{"compound": "selenium", "space_group": "#221", "experimental value": "Se (phase not stated): bulk modulus = 9.1 GPa (298 K, isothermal)", "method": "DFT (PBE)", "bulk modulus B [GPa]": 71}